{"compound": "tungsten diselenide (WSe2)", "space_group": "No. 194", "system": "2H phase, stretched in the [10-10] direction, transverse and shear stresses relaxed", "method": "r²SCAN+rVV10", "effective elastic modulus of the slowest sound wave at tensile strain ε = 25% [GPa]": 3.8}